Calculated properties

* amorphous In-Ga-Zn oxide (In:Ga:Zn = 1:1:2), O atom (bonded to 1 In and 2 Ga; 2.96 Å from the defect) at interstitial H (charge -1; as a hydroxyl; nearest metals Zn at 2.4 Å, Zn at 2.5 Å, Zn at 2.6 Å, In at 2.8 Å and Zn at 3.1 Å): LAK on r²SCAN geometries (remark: such values missed their lab check; a learned potential made the glass; it may ionize in a larger cell; metals trap two of the electrons, and in HSE06 such forms are almost never as stable as charge +1) quadrupole coupling C_Q of ¹⁷O 5.09 MHz
* CO elimination from gaseous RuBr(CO)4⁺ yielding RuBr(CO)3⁺: ωB97M-V//ωB97X-D3(BJ) (remark: not checked against measurements) dissociation energy at 0 K 1.44 eV
* gas-phase silyl group transfer between Hf(CH3O)4 and SiH4 producing Hf(CH3O)3(SiH3) and CH3OH: r²SCAN-D4//ωB97X-D3(BJ) (remark: not checked against measurements) reaction enthalpy at 298 K 158.1 kJ/mol
* Li2AuGa [F-43m], averaged over orientations, single crystal with fully diffuse surfaces: PBEsol + a Boltzmann size-effect model (remark: not checked against measurements; its bulk resistivity comes from a calculation that missed its lab check) thin-film resistivity at 295 K (5 nm thick) 16.3 μΩ cm, thin-film resistivity at 295 K (10 nm thick) 12.4 μΩ cm, thin-film resistivity at 295 K (20 nm thick) 10.2 μΩ cm, thin-film resistivity at 295 K (50 nm thick) 8.93 μΩ cm
* Ca-doped Sr2TiO4 (Ruddlesden-Popper phase, 2 Sr replaced per 4 formula units), lowest arrangement found, stress-free, space group Cm, the ideal Ruddlesden-Popper cell's axes a ≤ b, single domain at 0 K and fixed strain: GGA-PBEsol (remark: the same calculation in r2SCAN+rVV10 missed its lab check; a very soft mode makes the permittivity uncertain along one axis; its symmetry isn't settled) mean static permittivity 69.9, static permittivity along a 85.9, static permittivity along b 103, static permittivity along c 20.6
* gas-phase reaction Zr(OtBu)4 + H2S → Zr(OtBu)3(SH) + tBuOH: transition-state theory on ωB97M(2)//PBE0-D3(BJ) (remark: not checked against measurements; the saddle lies below the separated products; the barrier from the reactants' complex may be much higher) log10 of the rate per molecule in s⁻¹ under 100 Pa of the co-reactant (200 °C) -1.2, log10 of the rate per molecule in s⁻¹ under 100 Pa of the co-reactant (300 °C) -1.0, log10 of the rate per molecule in s⁻¹ under 100 Pa of the co-reactant (400 °C) -0.8
* dissociation of gaseous GaClBr⁺ into GaBr and Cl⁺: ωB97M-V//ωB97X-D3(BJ) (remark: not checked against measurements) dissociation energy at 0 K 7.05 eV
* Si(110) surface with each topmost Si atom bonded to one H atom, etch step (*Si)(*SiH)2Si(OH) + H2O2(g) → (*SiH)2Si(OH)2 + *Si(OH) (H2O2 breaking the Si-Si back bond), lateral cell size: 1.25 nm²: r²SCAN+rVV10 (remark: not checked against measurements) reaction energy (from the separated reactants to the product) -4.81 eV
* Si(SiH3)(OH)2-SiH3 + CH3CO3H reaction (aqueous Si-Si oxidation, cluster model of Si), 3 extra explicit H2O, [etchant] = 1 M, multistep oxidation pathway: DLPNO-CCSD(T)/CBS//B3LYP-D4 plus ωB97M-V/SMD solvation (remark: this method missed its lab check) Gibbs energy barrier at 25 °C (largest rise from the reactants or any minimum reached first) 80.5 kJ/mol, log10 of the Eyring rate per bond in s⁻¹ (25 °C, 1 mol/L of etchant) -1.3
* acid–base equilibrium C3H6NO3⁻ ⇌ H⁺ + C3H5NO3²⁻ in aqueous medium, ligand, in any protonation state: L-serinate: ωB97M-V/C-PCM//B3LYP-D4 with no outer waters and a literature proton hydration energy (remark: the same calculation in ωB97M-V/SMD missed its lab check) pKa at 25 °C 29.2
* gaseous GaMe(dmae), name: (2-dimethylaminoethoxo)(methyl)gallium: ωB97M-V without VV10//ωB97X-D3(BJ) (remark: not checked against measurements) mean static electronic polarizability 16.6 Å³
* gaseous Ni(C2H5)Cp: ωB97M-V//ωB97X-D3(BJ) ground-state spin multiplicity 1
* Y–Tl pair (neutral atoms, isolated), lowest state found, head-on (180° c.m. scattering), c.m. energies: scalar-relativistic PBE0 (remark: not checked against measurements; lacks spin-orbit coupling, which matters here) distance of closest approach (at 1 eV) 2.291 Å, distance of closest approach (at 3 eV) 2.132 Å, distance of closest approach (at 10 eV) 1.856 Å, distance of closest approach (at 30 eV) 1.565 Å, distance of closest approach (at 100 eV) 1.245 Å
* Rh (metallic rhodium) [No. 225], Si-vacancy complex, in the lowest-energy configuration along its migration path: r2SCAN meta-GGA (remark: the same calculation in PBEsol missed its lab check) lowest principal value of the elastic dipole (positive if it expands the crystal) -12.9 eV, middle principal value of the elastic dipole (positive if it expands the crystal) -11.1 eV, highest principal value of the elastic dipole (positive if it expands the crystal) -10.9 eV
* the reaction CH3* → CH2* + H* on Si-terminated tetragonal MoSi2(112): harmonic transition-state theory on rev-vdW-DF2 (remark: this method missed its lab check on barriers; the surface itself rearranges) log10 of the forward rate constant in s⁻¹ (200 °C) -2.2, log10 of the forward rate constant in s⁻¹ (300 °C) 0.3, log10 of the forward rate constant in s⁻¹ (400 °C) 2.1, log10 of the backward rate constant in s⁻¹ (300 °C, per site at unit coverages) 4.3
* the third intermediate in the aqueous cleavage of the Si-N bond of SiF3-NHSiH3 (a cluster model of silicon nitride) by acetic acid, 3 further explicit waters, etchant at 1 mol/L, associative path; at this point: adduct: ωB97M-V/SMD//B3LYP-D4 Si-N Wiberg bond order (bond to the leaving group) 0.45, intrinsic atomic orbital charge on the central Si 2.01 e, intrinsic atomic orbital charge on the leaving N -0.95 e, Si-O Wiberg bond order (new bond) 0.73
* In-site Fe complexed with added H near the boundary between amorphous Al2O3 and the (001) face of bixbyite In2O3, distance to interface 1: 3.7 Å, bixbyite In2O3 side: TASK (remark: one site in one model; shallow levels aren't counted) stable charge across the gap of bixbyite In2O3 1 e
* TaN(001)/monoclinic HfO2(001)/TaN(001), N atom (bonded to 4 Ta at 2.18 to 2.32 Å and 1 Hf at 2.27 Å; in the electrode's outer plane) in a stack: PBEsol ΔSCF on r²SCAN geometries (remark: atoms' shifts narrowly missed their lab check; one small model of the interface; the stack has a lower, rebuilt form) core-level N 1s binding energy (from the Fermi level, calibrated to one measured line) 397.68 eV, core-level N 1s binding-energy shift (relative to the mean line inside the electrode) -0.32 eV, initial-state part of the N 1s shift (relative to the mean line inside the electrode) -0.30 eV, final-state (screening) part of the N 1s shift (relative to the mean line inside the electrode) -0.02 eV
* bare, unpassivated (110) NiAl, surface Al atom (bonded to 6 Ni and 3 Al, and to Cl of the adsorbate; 0.1 Å above the adsorbate-free surface's top heavy atom; one of 4 alike) beside intact adsorbed ZrCl4, adsorbed at a surface density of 1.08 × 10¹⁴ per cm²: RPBE ΔSCF on r²SCAN+rVV10 geometries (remark: its lab check passed, but had no case like this; its calibration, in a metal, may not carry over) core-level Al 2p3/2 binding energy (from the Fermi level, calibrated to one measured line) 72.82 eV
* initially bare amorphous InGaZnO4, after replacing 3.4 O per nm² by S, 1.16 nm² cell: r²SCAN+rVV10 (remark: one patch of a glass that a learned potential made) mean Bader charge before the modification (surface Zn bonded to 1 S of the added atoms) 1.30 e, mean Bader charge after the modification (surface Zn bonded to 1 S of the added atoms) 1.17 e, mean length of the intact back bonds to O before the modification (surface Zn bonded to 1 S of the added atoms) 1.970 Å, mean length of the intact back bonds to O after the modification (surface Zn bonded to 1 S of the added atoms) 1.968 Å
* adsorbate-free Al(111), C atom (in CF; bonded to F, and to 3 Al of the surface) of reacted CF2 (split into CF (on Al) and F (on Al)), adsorbed at a surface density of 0.91 × 10¹⁴ per cm²: r²SCAN+rVV10 (remark: other products may be lower) bond length C-F 1.38 Å, shortest bond length C-Al (to the surface) 2.01 Å, longest bond length C-Al (to the surface) 2.02 Å, height above the adsorbate-free surface's top heavy atom 1.2 Å
* gaseous SbH2(NCO), name: dihydrido(isocyanato)antimony: binary-encounter-Bethe (BEB) theory on Hartree-Fock orbitals with an ωB97M-V threshold (remark: not checked against measurements) total electron-impact ionization cross section at 70 eV 8.84 Å², total electron-impact ionization cross section at 100 eV 8.62 Å², total electron-impact ionization cross section at 200 eV 6.88 Å², total electron-impact ionization cross section at 500 eV 4.06 Å², total electron-impact ionization cross section at 1000 eV 2.47 Å²
* aqueous-phase deprotonation step [Ni(C3H2O4)(H2O)4] → [Ni(C3H2O4)(OH)(H2O)3]⁻ + H⁺, ligand, in any protonation state: malonate: ωB97M-V/C-PCM//B3LYP-D4 with no outer waters and a literature proton hydration energy (remark: the same calculation in ωB97M-V/SMD missed its lab check) pKa at 25 °C 12.9
* Sr3Al2Sn2 [Immm], r2SCAN structure, axes a < b < c: r²SCAN + Boltzmann transport with a constant relaxation time (remark: this method missed its lab check on Hall coefficients for a constant mean free path; a component's sign depends on the scattering that is assumed; so anisotropic that a polycrystal's value can lie far from the mean) ordinary weak-field Hall coefficient at 295 K (negative if electron-like) (field along a) 3.12 ×10⁻¹⁰ m³/C, ordinary weak-field Hall coefficient at 295 K (negative if electron-like) (field along b) 0.753 ×10⁻¹⁰ m³/C, ordinary weak-field Hall coefficient at 295 K (negative if electron-like) (field along c) 5.81 ×10⁻¹⁰ m³/C, ordinary weak-field Hall coefficient at 295 K (negative if electron-like) (averaged over directions) 3.23 ×10⁻¹⁰ m³/C